{"compound": "U2RhC2", "space_group": "I4/mmm", "method": "r2SCAN meta-GGA", "magnetic polarization J [T]": 0.41, "spin polarization at the Fermi level [%]": 73}
{"compound": "Ca6In2O", "space_group": "Fm-3m", "method": "r2SCAN meta-GGA", "magnetic polarization J [T]": 0.083, "spin polarization at the Fermi level [%]": -53}
{"compound": "Fe2Co3Ge (iron cobalt germanide)", "space_group": "P-3m1, no. 164", "method": "r2SCAN meta-GGA", "magnetic polarization J [T]": 1.84, "spin polarization at the Fermi level [%]": 72}
{"compound": "Y5Ge2O12", "space_group": "C2/m, no. 12", "method": "r2SCAN meta-GGA", "magnetic polarization J [T]": 0.048, "spin polarization at the Fermi level [%]": -99}